tetragonal MgAg2GeS4 [P-42m] by PBEsol → lowest q = 0 optical phonon frequency ν_opt (minus sign if imaginary) 25.03 cm^-1
cubic RhSn2 [Fm-3m], +2% biaxial strain in the (001) plane by PET-MAD-S 1.6 (machine-learned potential) → lowest q = 0 optical phonon frequency ν_opt (minus sign if imaginary) 131.7 cm^-1